Computed values

Compound & Symmetry & System & Method & Remark & Principal ¹⁷⁷Hf hyperfine value (smallest in size) [MHz] & Principal ¹⁷⁷Hf hyperfine value (middle in size) [MHz] & Principal ¹⁷⁷Hf hyperfine value (largest in size) [MHz] \\
\hline
baddeleyite-type HfO$_{2}$ & - & In$_{\mathrm{Hf}}$–Si$_{\mathrm{Hf}}$ center, charge 0, spin 1/2, about C1 symmetry, nucleus: Hf with 7 O at 2.03 to 2.25 Å, 2.22 Å from the atom with the most spin & HSE06 hybrid DFT & a lower, rearranged state exists; the isotropic part lacks core polarization & -20.5 & -21.9 & -23.2 \\
ZrHfO$_{4}$ & #7 & Mg$_{\mathrm{Hf}}$–Vac$_{\mathrm{O}}$ center, polar orthorhombic phase, Hf and Zr in alternate (001) planes, charge -1, spin 1/2, on the O site with 2 Hf and 1 Zr at a mean 2.11 Å, about C1 symmetry, nucleus: Hf with 6 O at 2.01 to 2.23 Å, 3.58 Å from the atom with the most spin & HSE06 hybrid DFT & the isotropic part lacks core polarization & 70.2 & 73.1 & 99.7 \\